## ZnO (space group P6_3mc) doped with 8.8×10²⁰ cm⁻³ of Ce replacing 2.08% of the Zn atoms, neutral dopants in periodic images, cell of undoped host at r2SCAN, Cs, no SOC
TASK on r2SCAN geometries results
remark: not checked against measurements; another form is close in energy, and other methods may prefer it; the relaxation didn't fully converge
mean energy of the lowest majority-spin Ce f level in the conduction band (above the valence band edge): 2.93 eV
bottom of the lowest majority-spin Ce f level in the conduction band (above the valence band edge): 2.92 eV
top of the lowest majority-spin Ce f level in the conduction band (above the valence band edge): 2.93 eV
filling of the lowest majority-spin Ce f level in the conduction band: 95 %
share on Ce of the lowest majority-spin Ce f level in the conduction band: 97 %

## Zn2SnO4 (P4122) with Ce on 3.12% of the Zn sites (7.7×10²⁰ cm⁻³), periodic array of neutral dopants, site beside 4 O, at the undoped r2SCAN lattice, no spin-orbit coupling
DFT-r2SCAN results
remark: not checked against measurements; the relaxation didn't fully converge
mean energy of the lowest majority-spin Ce f level in the conduction band (above the valence band edge): 2.79 eV
bottom of the lowest majority-spin Ce f level in the conduction band (above the valence band edge): 2.78 eV
top of the lowest majority-spin Ce f level in the conduction band (above the valence band edge): 2.79 eV
filling of the lowest majority-spin Ce f level in the conduction band: 95 %
share on Ce of the lowest majority-spin Ce f level in the conduction band: 97 %